{"formula": "PbCl2-type EuCl2", "xc": "r²SCAN+rVV10", "maximum local moment m_max [μB]": 6.87, "saturation magnetisation μ_0M_s [T]": 1.11, "FM stabilisation energy against the most favourable competing order [meV per magnetic atom]": 2}
{"formula": "Cu3TiZr2", "sg": "R-3m", "xc": "r²SCAN", "remark": "the magnetic order is undecided", "maximum local moment m_max [μB]": 0.22, "saturation magnetisation μ_0M_s [T]": 0.08, "spin polarization ratio at the Fermi energy (absolute value) [%]": 20, "FM stabilisation energy against the most favourable competing order [meV per magnetic atom]": 0.0}